Relaxed structures from a DFT study of interstitial C in Ge4SeS3 (P-1)

They can include metastable forms and reference structures, such as a clean host or a free molecule. Learned potentials proposed many of the starting structures, and made any amorphous part.

A periodic cell (CGe32S24Se8, charge -1, atomic moments summing to 0.6 μB), relaxed in r2SCAN+rVV10 with forces of up to 0.31 eV/Å left:
65
Lattice="2.3529 -11.3034 -0.0003 -11.5463 -0.0593 -0.0006 -3.515 2.8268 -10.6645" pbc="T T T"
Ge -4.52 -4.616 -9.592
Ge -8.242 -1.624 -9.641
Ge -1.1 -7.41 -9.451
Ge -6.832 -7.444 -9.364
Ge -2.267 -1.753 -9.371
Ge -10.32 -4.616 -9.296
Ge -5.803 1.066 -9.28
Ge -11.575 1.061 -9.244
S -3.486 -7.792 -9.132
S -12.739 -5.05 -9.108
S -6.857 -4.993 -9.073
S -4.65 -2.257 -9.134
S -9.224 -7.806 -9.012
S -10.524 -2.174 -9.044
S -13.989 0.584 -8.97
S -8.222 0.74 -9.008
S -3.92 -5.051 -7.23
S -10.048 -4.949 -6.969
Se -6.294 -7.815 -6.872
Se -0.598 -7.775 -6.947
Se -1.747 -2.167 -6.873
Se -7.553 -2.118 -6.893
S -11.037 0.644 -6.916
S -5.449 0.974 -6.915
Ge -5.041 -2.07 -6.788
Ge -3.733 -7.736 -6.717
Ge -9.677 -7.282 -6.655
Ge -1.365 -4.673 -6.712
Ge -7.032 -4.534 -6.743
Ge -10.789 -1.765 -6.665
Ge -8.636 0.966 -6.629
Ge -3.064 1.014 -6.605
C -5.045 -4.089 -6.311
Ge -5.244 -3.935 -4.223
Ge -9.97 -9.545 -3.956
Ge -1.969 -6.747 -3.968
Ge -3.109 -1.147 -3.967
Ge -4.202 -9.59 -3.928
Ge -7.745 -6.729 -3.936
Ge -11.055 -3.872 -3.916
Ge -8.83 -1.183 -3.934
Se -5.194 -6.443 -3.826
S -1.826 -9.162 -3.656
Se -10.99 -6.412 -3.724
S -2.87 -3.564 -3.745
Se -12.158 -0.759 -3.689
S -7.616 -9.15 -3.641
Se -6.348 -0.794 -3.637
S -8.697 -3.546 -3.535
S -4.697 -9.127 -1.579
S 1.092 -9.144 -1.584
S -2.375 -6.317 -1.607
S -0.079 -3.493 -1.566
S -3.497 -0.715 -1.565
S -8.079 -6.363 -1.541
S -9.29 -0.679 -1.548
Ge -2.494 -3.884 -1.386
Ge -7.071 -9.564 -1.283
Ge -1.296 -9.598 -1.308
Ge -4.777 -6.689 -1.331
S -5.805 -3.534 -1.259
Ge -10.473 -6.789 -1.232
Ge -11.651 -1.133 -1.201
Ge -8.181 -3.938 -1.134
Ge -5.875 -1.139 -1.127

A periodic cell (CGe32S24Se8, charge -1, atomic moments summing to 0.6 μB), relaxed in r2SCAN+rVV10 with forces of up to 0.17 eV/Å left:
65
Lattice="2.3529 -11.3034 -0.0003 -11.5463 -0.0593 -0.0006 -3.515 2.8268 -10.6645" pbc="T T T"
C -4.482 -6.919 -9.75
Ge -12.473 -7.432 -9.446
Ge -10.27 -4.637 -9.378
Ge -8.059 -1.857 -9.424
Ge -2.442 -1.624 -9.443
Ge -5.56 0.639 -9.384
Ge -11.564 1.11 -9.399
Ge -6.476 -7.368 -9.349
Ge -4.466 -4.911 -9.299
S -9.342 -7.85 -9.102
S -12.656 -5.037 -9.092
S -6.889 -5.021 -9.11
S -10.438 -2.23 -9.107
S -4.817 -1.866 -9.117
S -8.009 0.54 -9.107
S -13.906 0.676 -9.011
S -3.356 -7.885 -8.871
S -10.925 0.623 -7.061
S -9.735 -5.053 -7.014
S -3.967 -5.073 -6.963
Se -1.843 -2.092 -6.964
S -5.262 0.707 -6.967
Se -6.274 -7.836 -6.906
Se -0.62 -7.686 -6.942
Se -7.576 -2.191 -6.918
Ge -9.612 -7.477 -6.785
Ge -10.865 -1.768 -6.757
Ge -7.375 -4.706 -6.718
Ge -1.591 -4.599 -6.707
Ge -5.062 -1.719 -6.736
Ge -8.546 0.906 -6.739
Ge -3.783 -7.434 -6.466
Ge -2.926 1.125 -6.511
Ge -4.125 -9.513 -4.062
Ge -1.903 -6.776 -4.058
S -1.787 -9.14 -4.013
Ge -11.083 -3.93 -3.984
Ge -8.839 -1.128 -3.962
Ge -9.945 -9.522 -3.911
Ge -7.71 -6.757 -3.936
Ge -5.353 -3.842 -3.937
Ge -3.116 -1.041 -3.898
Se -12.132 -0.754 -3.762
S -7.559 -9.16 -3.674
Se -10.926 -6.447 -3.736
Se -5.191 -6.365 -3.695
S -2.982 -3.463 -3.663
Se -6.326 -0.744 -3.74
S -8.724 -3.528 -3.645
S -4.541 -9.198 -1.647
S -8.076 -6.327 -1.571
S -2.281 -6.344 -1.635
S -5.81 -3.517 -1.566
S -0.04 -3.496 -1.622
S -9.254 -0.674 -1.606
S 1.229 -9.177 -1.519
S -3.442 -0.708 -1.517
Ge -6.937 -9.548 -1.332
Ge -2.419 -3.95 -1.344
Ge -8.202 -3.907 -1.267
Ge -11.643 -1.123 -1.269
Ge -1.162 -9.597 -1.153
Ge -10.451 -6.797 -1.214
Ge -4.616 -6.808 -1.231
Ge -5.84 -1.084 -1.217

A periodic cell (CGe72S54Se18, charge +1, atomic moments summing to 0.6 μB), relaxed in r2SCAN+rVV10:
145
Lattice="6.8548 8.5378 -10.6638 6.9353 8.5062 10.6651 10.3842 -8.4173 -10.6642" pbc="T T T"
Se 17.831 0.842 -17.625
Ge 14.512 1.196 -17.363
Ge 16.475 1.873 -14.597
Ge 13.102 4.707 -14.644
Ge 18.834 4.783 -14.641
Ge 14.252 -0.89 -14.506
Se 13.231 2.179 -14.357
Se 18.991 2.258 -14.412
S 16.613 -0.539 -14.264
S 15.463 5.085 -14.322
S 21.211 5.152 -14.348
Se 14.379 -3.428 -14.048
S 12.593 5.033 -12.273
S 18.368 5.098 -12.271
S 11.437 -3.405 -12.17
S 13.742 -0.564 -12.19
S 10.296 2.243 -12.24
S 16.092 2.281 -12.221
Ge 10.202 4.654 -11.965
Ge 15.984 4.703 -11.958
Ge 11.334 -0.964 -11.929
Ge 12.565 7.429 -11.909
Ge 18.303 7.513 -11.917
Ge 13.714 1.857 -11.844
Ge 15.016 -1.852 -9.484
Ge 10.394 -7.221 -9.43
Ge 13.006 -4.439 -9.445
Ge 9.3 -1.674 -9.408
Ge 11.647 1.144 -9.352
Ge 17.32 1.236 -9.379
Ge 8.144 3.975 -9.401
Ge 13.95 3.974 -9.364
Ge 19.695 4.052 -9.364
Ge 10.44 6.736 -9.374
Ge 16.233 6.819 -9.353
Ge 22.001 6.866 -9.32
S 12.652 -2.068 -9.159
S 10.196 -4.89 -9.068
S 9.256 0.755 -9.063
S 14.986 0.957 -9.072
S 11.567 3.557 -9.072
S 17.329 3.646 -9.052
S 8.061 6.385 -9.064
S 13.846 6.444 -9.074
S 10.354 9.174 -9.132
S 16.122 9.244 -9.105
S 21.849 9.265 -9.06
S 19.618 6.464 -9.043
S 7.439 -4.94 -6.955
S 6.408 0.691 -6.984
S 12.171 0.723 -7.007
S 5.217 6.341 -6.966
S 10.98 6.384 -7.013
S 16.746 6.435 -6.983
Se 13.186 9.328 -7.001
Se 9.783 -2.063 -6.932
Se 8.639 3.588 -6.912
Se 14.387 3.687 -6.86
Se 18.948 9.303 -6.906
Ge 12.301 -1.684 -6.75
Ge 9.954 9.623 -6.764
Ge 15.698 9.687 -6.762
Ge 9.85 -4.612 -6.75
Ge 6.547 -1.725 -6.725
Ge 8.79 1.052 -6.7
Ge 14.555 1.134 -6.741
Ge 5.393 3.939 -6.729
Ge 11.155 3.979 -6.714
Ge 16.902 4.044 -6.687
Ge 7.586 6.741 -6.709
Ge 13.339 6.792 -6.722
Ge 19.114 6.786 -6.683
Ge 8.465 -1.052 -3.964
Ge 14.2 -0.975 -3.954
Ge 5.134 1.795 -4.048
Ge 10.85 1.885 -3.994
Ge 16.576 1.924 -3.964
Ge 7.355 4.567 -4.041
Ge 13.09 4.651 -3.967
Ge 9.619 7.566 -3.96
Ge 15.428 7.564 -3.965
Ge 14.232 13.227 -3.959
Ge 11.857 10.336 -3.933
Ge 17.651 10.331 -3.935
Se 16.717 -0.605 -3.761
Ge 18.796 4.684 -3.828
Se 5.191 -0.703 -3.729
Se 10.97 -0.637 -3.746
S 7.49 2.166 -3.712
S 13.216 2.25 -3.668
Se 9.812 5.033 -3.722
Se 15.59 5.046 -3.684
S 11.985 7.934 -3.67
Se 14.375 10.704 -3.749
S 16.594 13.604 -3.657
S 18.947 2.293 -3.61
S 17.787 7.932 -3.633
S 2.238 -0.639 -1.566
S 8.069 -0.643 -1.592
S 13.813 -0.583 -1.586
S 4.644 2.023 -1.593
S 10.363 2.201 -1.621
S 16.087 2.228 -1.588
S 7.033 4.968 -1.578
S 12.665 5.079 -1.598
S 9.137 7.885 -1.586
S 14.91 7.904 -1.608
S 11.465 10.74 -1.58
S 13.735 13.546 -1.605
Ge 2.103 1.755 -1.25
Ge 7.991 1.774 -1.333
Ge 13.699 1.838 -1.303
Ge 4.911 4.249 -1.257
Ge 12.534 7.499 -1.316
Ge 14.852 10.319 -1.26
Ge 11.346 13.158 -1.318
Ge 13.641 15.964 -1.261
Ge 10.324 4.613 -1.242
Ge 16.008 4.646 -1.173
Ge 6.772 7.502 -1.243
Ge 9.089 10.316 -1.248
C 4.618 4.498 0.712
Ge 5.843 0.958 1.16
Ge 8.352 4.018 1.214
Ge 10.532 6.846 1.244
Ge 11.637 1.149 1.266
Ge 13.986 3.954 1.341
Ge 12.828 9.625 1.328
S 8.137 6.383 1.533
S 5.809 3.547 1.596
S 11.554 3.566 1.603
S 13.869 6.388 1.578
S 10.439 9.246 1.606
S 12.711 12.046 1.585
S 2.997 3.508 3.565
S 8.671 3.55 3.578
Se 5.179 6.364 3.64
S 7.555 9.174 3.629
Se 10.955 6.424 3.731
Se 9.814 12.074 3.793
Ge 11.062 3.898 3.949
Ge 7.705 6.78 3.907
Ge 9.917 9.537 3.964
Ge 5.283 3.899 4.099
Ge 9.595 7.463 6.727

A periodic cell (CGe32S24Se8, charge +1, atomic moments summing to 0.7 μB), relaxed in r2SCAN+rVV10 with forces of up to 0.22 eV/Å left:
65
Lattice="2.3529 -11.3034 -0.0003 -11.5463 -0.0593 -0.0006 -3.515 2.8268 -10.6645" pbc="T T T"
Ge -1.125 -7.406 -9.502
Ge -10.328 -4.646 -9.459
Ge -6.865 -7.449 -9.431
Ge -8.063 -1.757 -9.425
Ge -5.742 1.097 -9.353
Ge -4.523 -4.595 -9.289
Ge -2.239 -1.804 -9.31
Ge -11.465 0.963 -9.349
S -12.713 -5.066 -9.25
S -9.236 -7.912 -9.118
S -3.525 -7.78 -9.106
S -6.911 -5.019 -9.067
S -10.44 -2.22 -9.121
S -4.633 -2.155 -9.067
S -8.123 0.652 -9.073
S -13.853 0.539 -9.023
S -9.833 -5.051 -7.094
Se -0.624 -7.695 -6.992
S -10.955 0.566 -6.993
S -5.225 0.705 -7.01
Se -6.387 -7.818 -6.936
S -4.133 -4.971 -6.929
Se -7.561 -2.148 -6.935
Ge -9.66 -7.439 -6.76
Se -1.769 -2.161 -6.79
Ge -3.895 -7.413 -6.724
Ge -7.471 -4.687 -6.728
Ge -10.744 -1.852 -6.703
Ge -5.059 -1.712 -6.699
Ge -8.589 0.958 -6.692
Ge -2.869 1.088 -6.681
Ge -1.836 -4.637 -6.499
C -1.82 -4.628 -4.363
Ge -3.002 -1.137 -4.084
Ge -9.878 -9.586 -4.041
Ge -4.282 -9.37 -3.983
Ge -7.677 -6.86 -3.974
Ge -11.375 -4.009 -4.013
Ge -5.783 -3.785 -3.973
Ge -8.776 -1.314 -4.007
S -1.878 -8.848 -3.773
Se -5.212 -6.293 -3.765
Se -12.095 -0.809 -3.773
Se -6.336 -0.598 -3.768
S -7.505 -9.269 -3.704
Se -10.821 -6.439 -3.692
S -8.318 -3.672 -3.66
Ge -1.645 -6.505 -3.567
S -2.994 -3.626 -3.503
S 1.18 -9.225 -1.652
S -3.479 -0.593 -1.713
S -4.678 -9.099 -1.609
S -7.914 -6.449 -1.571
S -0.028 -3.553 -1.627
S -5.701 -3.431 -1.573
S -9.22 -0.81 -1.631
Ge -1.213 -9.5 -1.372
S -2.323 -6.27 -1.411
Ge -7.039 -9.687 -1.343
Ge -4.839 -6.705 -1.26
Ge -8.085 -3.975 -1.286
Ge -11.595 -1.181 -1.272
Ge -5.838 -1.005 -1.289
Ge -2.336 -3.87 -1.062
Ge -10.205 -6.944 -0.96

A periodic cell (CGe32S24Se8, charge +1, atomic moments summing to 0.6 μB), relaxed in r2SCAN+rVV10 with forces of up to 0.18 eV/Å left:
65
Lattice="2.3529 -11.3034 -0.0003 -11.5463 -0.0593 -0.0006 -3.515 2.8268 -10.6645" pbc="T T T"
C -9.235 1.845 -9.809
Ge -8.208 -1.734 -9.679
Ge -2.395 -1.603 -9.482
Ge -12.585 -7.411 -9.431
Ge -4.402 -4.709 -9.378
Ge -10.332 -4.609 -9.42
Ge -5.312 0.988 -9.379
Ge -11.218 1.144 -9.429
S -6.83 -5.286 -9.18
S -10.495 -2.19 -9.151
S -3.374 -7.907 -9.108
S -12.703 -4.995 -9.107
S -4.688 -2.311 -9.109
S -2.705 0.772 -9.115
S -9.332 -7.8 -9.032
Ge -7.062 -7.62 -9.022
S -8.079 0.791 -8.993
Se -7.6 -2.184 -7.153
S -10.921 0.662 -7.058
S -3.945 -5.074 -7.016
S -9.781 -4.992 -7.031
Se -1.817 -2.055 -7
S -5.295 0.605 -6.983
Se -0.659 -7.732 -6.904
Se -6.317 -7.858 -6.76
Ge -7.424 -4.672 -6.761
Ge -10.852 -1.752 -6.757
Ge -3.702 -7.463 -6.733
Ge -1.591 -4.573 -6.73
Ge -5.123 -1.811 -6.737
Ge -2.892 0.99 -6.738
Ge -9.731 -7.369 -6.577
Ge -8.602 0.906 -6.556
Ge -9.89 -9.503 -3.97
Ge -4.085 -9.506 -3.983
Ge -1.888 -6.756 -3.967
Ge -11.067 -3.852 -4.016
Ge -8.828 -1.102 -4.009
Ge -3.074 -1.082 -3.99
Ge -7.686 -6.704 -3.883
Ge -5.313 -3.806 -3.91
Se -6.331 -0.716 -3.873
Se -12.098 -0.73 -3.784
S -1.706 -9.158 -3.657
Se -10.933 -6.371 -3.747
S -8.686 -3.497 -3.707
S -2.936 -3.49 -3.687
S -7.522 -9.12 -3.643
Se -5.182 -6.312 -3.639
S -4.563 -9.222 -1.593
S 1.175 -9.117 -1.595
S -2.254 -6.328 -1.599
S -0.002 -3.459 -1.634
S -9.176 -0.676 -1.632
S -3.367 -0.677 -1.586
S -8.083 -6.287 -1.542
S -5.786 -3.422 -1.483
Ge -6.955 -9.566 -1.313
Ge -1.189 -9.533 -1.304
Ge -2.387 -3.885 -1.327
Ge -8.259 -3.831 -1.298
Ge -11.558 -1.094 -1.305
Ge -10.444 -6.751 -1.233
Ge -4.583 -6.82 -1.199
Ge -5.663 -1.054 -1.24

A periodic cell (CGe32S24Se8, charge +3, net moment 1 μB), relaxed in HSE06 with forces of up to 0.12 eV/Å left:
65
Lattice="2.3529 -11.3034 -0.0003 -11.5463 -0.0593 -0.0006 -3.515 2.8268 -10.6645" pbc="T T T"
C -9.29 1.885 -9.995
Ge -8.18 -1.794 -9.652
Ge -1.094 -7.346 -9.475
Ge -2.259 -1.713 -9.467
Ge -4.384 -4.718 -9.388
Ge -10.366 -4.626 -9.439
Ge -5.594 1.135 -9.449
Ge -11.404 1.204 -9.405
S -6.853 -5.296 -9.232
S -4.605 -2.289 -9.16
S -10.471 -2.199 -9.157
S -3.452 -7.814 -9.098
Ge -7.157 -7.582 -9.111
S -12.732 -5.012 -9.114
S -13.944 0.633 -9.145
S -8.172 0.854 -9.088
S -9.404 -7.784 -9.031
S -9.802 -4.965 -7.06
Se -7.551 -2.156 -7.147
S -10.972 0.646 -7.134
S -5.235 0.6 -7.113
Se -0.689 -7.753 -6.956
S -3.96 -5.051 -7.02
Se -1.766 -2.09 -6.965
Se -6.385 -7.825 -6.87
Ge -7.439 -4.67 -6.797
Ge -10.805 -1.781 -6.773
Ge -5.048 -1.804 -6.849
Ge -2.857 1.003 -6.784
Ge -3.767 -7.429 -6.722
Ge -1.586 -4.624 -6.727
Ge -8.688 0.976 -6.578
Ge -9.787 -7.327 -6.541
Ge -2.954 -1.183 -4.106
Ge -9.918 -9.516 -3.965
Ge -1.884 -6.755 -3.985
Ge -11.05 -3.86 -3.997
Ge -5.193 -3.878 -4.018
Ge -4.094 -9.478 -3.882
Ge -7.685 -6.693 -3.909
Ge -8.835 -1.118 -3.865
Se -10.919 -6.392 -3.784
Se -12.035 -0.739 -3.756
S -1.728 -9.159 -3.66
S -7.547 -9.112 -3.695
Se -5.157 -6.375 -3.677
S -2.835 -3.566 -3.714
S -8.666 -3.493 -3.638
Se -6.325 -0.688 -3.43
S -4.61 -9.172 -1.558
S 1.171 -9.119 -1.605
S -2.238 -6.353 -1.614
S -8.078 -6.29 -1.563
S 0.048 -3.493 -1.624
S -3.293 -0.695 -1.631
S -9.248 -0.644 -1.555
S -5.69 -3.539 -1.531
Ge -7.03 -9.511 -1.355
Ge -1.191 -9.505 -1.33
Ge -10.456 -6.753 -1.269
Ge -8.218 -3.883 -1.284
Ge -2.326 -3.928 -1.344
Ge -5.432 -1.299 -1.284
Ge -4.577 -6.786 -1.213
Ge -11.597 -1.146 -1.245

A periodic cell (CGe32S24Se8, charge +2), relaxed in HSE06:
65
Lattice="2.3529 -11.3034 -0.0003 -11.5463 -0.0593 -0.0006 -3.515 2.8268 -10.6645" pbc="T T T"
C -10.662 -6.899 -9.969
Ge -6.935 -7.27 -9.601
Ge -10.383 -4.815 -9.496
Ge -4.583 -4.538 -9.412
Ge -2.312 -1.779 -9.409
Ge -8.205 -1.681 -9.436
Ge -11.299 0.61 -9.359
Ge -5.554 0.958 -9.375
S -3.153 -7.844 -9.204
S -9.425 -7.86 -9.12
Ge -12.501 -7.131 -9.127
S -12.787 -4.893 -9.065
S -6.968 -4.925 -9.123
S -4.698 -2.146 -9.098
S -10.605 -1.808 -9.108
S -13.757 0.544 -9.111
S -7.978 0.718 -9.109
Se -6.339 -7.747 -7.102
S -9.848 -5.063 -7.139
S -4.044 -4.98 -7.049
S -5.08 0.631 -7.021
S -10.894 0.756 -6.956
Se -0.529 -7.765 -6.886
Se -7.639 -2.108 -6.945
Se -1.845 -2.043 -6.896
Ge -3.841 -7.357 -6.796
Ge -7.488 -4.638 -6.759
Ge -2.701 0.91 -6.77
Ge -8.499 1.059 -6.77
Ge -9.586 -7.381 -6.682
Ge -5.083 -1.782 -6.726
Ge -10.834 -1.667 -6.722
Ge -1.717 -4.545 -6.618
Ge -8.778 -1.192 -4.083
Ge -4.091 -9.575 -3.966
Ge -11.11 -3.89 -3.957
Ge -5.309 -3.894 -3.998
Ge -3.066 -1.118 -3.982
Ge -1.961 -6.748 -3.888
Ge -9.907 -9.561 -3.828
Ge -7.692 -6.795 -3.816
Se -6.28 -0.782 -3.774
Se -10.986 -6.422 -3.74
Se -5.191 -6.432 -3.735
S -8.715 -3.572 -3.673
S -2.937 -3.521 -3.678
Se -12.097 -0.777 -3.732
S -1.771 -9.144 -3.552
S -7.568 -9.189 -3.245
S -2.34 -6.309 -1.551
S -5.785 -3.557 -1.623
S -0.04 -3.505 -1.592
S -9.18 -0.877 -1.612
S -3.42 -0.721 -1.607
S -4.619 -9.223 -1.493
S 1.123 -9.135 -1.531
S -8.118 -6.308 -1.523
Ge -6.749 -9.969 -1.263
Ge 1.035 -6.687 -1.256
Ge -8.177 -3.909 -1.32
Ge -2.446 -3.884 -1.312
Ge -11.647 -1.191 -1.265
Ge -5.8 -1.151 -1.268
Ge -1.21 -9.638 -1.23
Ge -4.733 -6.662 -1.215

A periodic cell (CGe32S24Se8, charge +1, net moment 1 μB), relaxed in HSE06 with forces of up to 0.11 eV/Å left:
65
Lattice="2.3529 -11.3034 -0.0003 -11.5463 -0.0593 -0.0006 -3.515 2.8268 -10.6645" pbc="T T T"
C -8.134 -4.028 -9.974
Ge -8.126 -1.975 -9.485
Ge -6.79 -7.737 -9.395
Ge -1.188 -7.233 -9.433
Ge -10.118 -4.511 -9.443
Ge -2.233 -1.701 -9.415
Ge -5.867 1.106 -9.371
Ge -4.195 -4.62 -9.308
Ge -11.513 0.971 -9.348
S -9.177 -7.932 -9.097
S -3.502 -7.801 -9.066
S -6.961 -4.994 -9.086
S -1.494 -4.879 -9.082
S -10.479 -2.166 -9.141
S -4.56 -2.234 -9.094
S -13.907 0.645 -9.084
S -8.24 0.936 -9.084
S -9.752 -4.999 -7.119
Se -0.595 -7.693 -6.957
Se -7.574 -2.139 -7.04
S -10.996 0.627 -6.995
S -5.227 0.635 -7.041
Se -6.398 -7.696 -6.864
S -4.101 -4.995 -6.91
Se -1.791 -2.071 -6.912
Ge -9.614 -7.41 -6.763
Ge -5.045 -1.756 -6.758
Ge -3.873 -7.395 -6.707
Ge -7.432 -4.636 -6.682
Ge -1.707 -4.607 -6.715
Ge -10.818 -1.769 -6.729
Ge -8.623 1.044 -6.73
Ge -2.854 1.06 -6.745
Ge -4.043 -9.584 -4.072
Ge -1.821 -6.826 -4.066
Ge -9.908 -9.541 -3.99
Ge -3.08 -1.113 -3.964
Ge -7.681 -6.778 -3.88
Ge -11.125 -3.859 -3.946
Ge -5.307 -3.858 -3.856
Ge -8.894 -1.099 -3.941
S -7.536 -9.165 -3.653
S -1.687 -9.212 -3.708
Se -10.9 -6.391 -3.731
S -8.761 -3.492 -3.65
Se -12.121 -0.759 -3.738
Se -6.357 -0.785 -3.735
S -2.95 -3.512 -3.606
Se -5.176 -6.388 -3.382
S -4.522 -9.327 -1.623
S 1.179 -9.146 -1.612
S -2.152 -6.387 -1.604
S -8.103 -6.33 -1.561
S -0.044 -3.473 -1.572
S -9.279 -0.672 -1.579
S -3.472 -0.684 -1.593
S -5.816 -3.51 -1.539
Ge -7.037 -9.578 -1.3
Ge -1.203 -9.565 -1.318
Ge -4.261 -7.113 -1.262
Ge -8.224 -3.893 -1.291
Ge -2.409 -3.881 -1.252
Ge -10.446 -6.792 -1.236
Ge -11.66 -1.106 -1.229
Ge -5.837 -1.111 -1.232

A periodic cell (CGe32S24Se8), relaxed in HSE06:
65
Lattice="2.3529 -11.3034 -0.0003 -11.5463 -0.0593 -0.0006 -3.515 2.8268 -10.6645" pbc="T T T"
C -8.134 -4.041 -9.944
Ge -8.065 -1.983 -9.555
Ge -10.1 -4.597 -9.5
Ge -6.775 -7.681 -9.365
Ge -1.195 -7.173 -9.427
Ge -2.219 -1.719 -9.394
Ge -5.922 1.119 -9.373
Ge -4.254 -4.631 -9.3
Ge -11.489 0.967 -9.336
S -10.488 -2.185 -9.16
S -9.172 -7.937 -9.088
S -3.505 -7.784 -9.061
S -1.57 -4.845 -9.067
S -4.559 -2.227 -9.101
S -13.897 0.64 -9.087
S -8.285 1.021 -9.073
S -6.944 -5.002 -9.047
S -9.73 -5.007 -7.132
Se -7.578 -2.155 -7.058
S -5.241 0.637 -7.052
Se -0.598 -7.682 -6.96
S -10.999 0.617 -6.991
S -4.119 -4.995 -6.89
Se -1.79 -2.06 -6.898
Se -6.399 -7.685 -6.83
Ge -9.609 -7.39 -6.766
Ge -10.793 -1.801 -6.805
Ge -5.072 -1.763 -6.77
Ge -2.867 1.066 -6.762
Ge -3.879 -7.387 -6.697
Ge -7.419 -4.64 -6.669
Ge -1.727 -4.597 -6.717
Ge -8.629 1.049 -6.732
Ge -4.043 -9.588 -4.077
Ge -1.818 -6.823 -4.064
Ge -9.905 -9.54 -3.992
Ge -11.105 -3.857 -3.956
Ge -8.889 -1.122 -3.965
Ge -3.081 -1.118 -3.971
Ge -7.671 -6.78 -3.878
Ge -5.309 -3.866 -3.857
S -7.536 -9.169 -3.656
S -1.686 -9.211 -3.715
Se -10.899 -6.39 -3.725
Se -12.125 -0.757 -3.732
Se -6.356 -0.789 -3.739
S -8.742 -3.51 -3.649
S -2.952 -3.513 -3.61
Se -5.167 -6.392 -3.358
S -4.512 -9.331 -1.633
S 1.172 -9.145 -1.611
S -2.147 -6.395 -1.607
S -8.104 -6.34 -1.557
S -0.021 -3.471 -1.582
S -9.272 -0.693 -1.596
S -3.473 -0.676 -1.599
S -5.811 -3.499 -1.542
Ge -7.028 -9.595 -1.294
Ge -1.213 -9.559 -1.316
Ge -8.21 -3.903 -1.268
Ge -4.258 -7.119 -1.215
Ge -10.448 -6.788 -1.223
Ge -2.395 -3.881 -1.24
Ge -11.644 -1.115 -1.229
Ge -5.841 -1.099 -1.225

A periodic cell (CGe32S24Se8, charge -1, net moment 1 μB), relaxed in HSE06 with forces of up to 0.19 eV/Å left:
65
Lattice="2.3529 -11.3034 -0.0003 -11.5463 -0.0593 -0.0006 -3.515 2.8268 -10.6645" pbc="T T T"
Ge -6.797 -7.485 -9.541
Ge -1.045 -7.414 -9.42
Ge -10.111 -4.779 -9.357
Ge -4.462 -4.63 -9.409
Ge -8.001 -1.776 -9.437
Ge -2.23 -1.754 -9.405
S -9.162 -7.885 -9.261
S -6.871 -5.06 -9.281
Ge -11.431 0.986 -9.338
Ge -5.714 1.034 -9.334
S -3.425 -7.844 -9.104
S -12.558 -5.076 -9.064
S -10.315 -2.343 -9.094
S -4.601 -2.206 -9.097
S -13.847 0.609 -9.083
S -8.114 0.633 -9.065
C -9.499 -5.263 -7.463
S -4.118 -4.985 -7.093
Se -6.355 -7.774 -7.017
Se -0.482 -7.756 -6.975
Ge -9.488 -7.301 -6.955
Ge -7.522 -4.795 -7.011
Se -7.521 -2.241 -6.984
S -5.132 0.612 -7.022
S -11.06 0.811 -7.028
Se -1.69 -2.162 -6.918
Ge -3.869 -7.334 -6.765
Ge -1.554 -4.703 -6.746
Ge -10.667 -1.891 -6.74
Ge -4.998 -1.81 -6.742
Ge -8.723 1.012 -6.714
Ge -2.729 1.01 -6.73
S -10.537 -4.407 -6.385
Ge -7.678 -6.782 -4.053
Ge -9.893 -9.57 -4.012
Ge -4.124 -9.542 -4.023
Ge -1.909 -6.744 -3.97
Ge -5.273 -3.882 -3.98
Ge -8.857 -1.165 -3.954
Ge -3.042 -1.141 -3.991
Se -5.152 -6.407 -3.769
Ge -11.067 -3.919 -3.79
Se -6.339 -0.766 -3.757
S -7.531 -9.184 -3.708
S -1.763 -9.154 -3.692
Se -10.939 -6.44 -3.707
Se -12.091 -0.799 -3.734
S -8.695 -3.553 -3.583
S -2.909 -3.521 -3.629
S -4.609 -9.198 -1.666
S -8.053 -6.391 -1.67
S 1.176 -9.175 -1.634
S -2.302 -6.336 -1.605
S -5.756 -3.562 -1.612
S -9.252 -0.698 -1.602
S -3.458 -0.678 -1.628
S -0.008 -3.508 -1.427
Ge -6.994 -9.575 -1.339
Ge -1.21 -9.565 -1.348
Ge -10.414 -6.826 -1.253
Ge -4.678 -6.794 -1.267
Ge -8.136 -3.996 -1.267
Ge -2.408 -3.925 -1.259
Ge -5.816 -1.146 -1.275
Ge -11.613 -1.132 -1.225

A periodic cell (CGe32S24Se8, charge -2), relaxed in HSE06 with forces of up to 0.18 eV/Å left:
65
Lattice="2.3529 -11.3034 -0.0003 -11.5463 -0.0593 -0.0006 -3.515 2.8268 -10.6645" pbc="T T T"
Ge -6.796 -7.473 -9.546
Ge -1.045 -7.391 -9.412
Ge -10.07 -4.804 -9.404
Ge -4.471 -4.639 -9.395
Ge -8.018 -1.784 -9.426
Ge -2.24 -1.768 -9.373
S -9.163 -7.878 -9.29
S -6.868 -5.062 -9.286
Ge -11.428 0.993 -9.332
Ge -5.714 1.039 -9.335
S -3.431 -7.837 -9.118
S -10.32 -2.352 -9.086
S -4.62 -2.2 -9.095
S -13.847 0.605 -9.078
S -8.117 0.634 -9.081
S -12.532 -5.07 -9.042
C -9.51 -5.236 -7.538
S -4.133 -4.977 -7.108
Se -6.353 -7.792 -7.029
Se -0.503 -7.749 -6.975
Ge -9.496 -7.248 -6.984
Ge -7.55 -4.826 -6.98
Se -7.541 -2.232 -6.987
S -5.138 0.614 -7.024
S -11.066 0.83 -7.034
Se -1.712 -2.149 -6.895
Ge -3.875 -7.305 -6.779
Ge -1.469 -4.703 -6.706
Ge -10.672 -1.925 -6.742
Ge -5.022 -1.819 -6.745
Ge -8.732 0.998 -6.733
Ge -2.736 1.02 -6.732
S -10.499 -4.383 -6.371
Ge -7.675 -6.777 -4.073
Ge -9.888 -9.567 -4.025
Ge -4.135 -9.535 -4.01
Ge -1.91 -6.741 -3.955
Ge -5.275 -3.891 -3.988
Ge -8.858 -1.189 -3.952
Ge -3.04 -1.153 -4.001
Se -5.156 -6.408 -3.786
Ge -11.051 -3.918 -3.802
S -7.529 -9.184 -3.723
S -1.77 -9.158 -3.68
Se -10.937 -6.44 -3.703
Se -12.096 -0.794 -3.733
Se -6.345 -0.762 -3.75
S -8.675 -3.57 -3.557
S -2.905 -3.531 -3.634
S -4.628 -9.193 -1.657
S -8.046 -6.4 -1.677
S 1.175 -9.174 -1.643
S -2.268 -6.337 -1.596
S -5.752 -3.567 -1.609
S -9.26 -0.706 -1.609
S -3.458 -0.686 -1.631
S -0.004 -3.503 -1.411
Ge -7.018 -9.571 -1.331
Ge -1.205 -9.571 -1.341
Ge -2.393 -3.932 -1.254
Ge -5.814 -1.154 -1.266
Ge -10.406 -6.824 -1.243
Ge -4.671 -6.791 -1.244
Ge -8.128 -4.01 -1.242
Ge -11.613 -1.138 -1.22
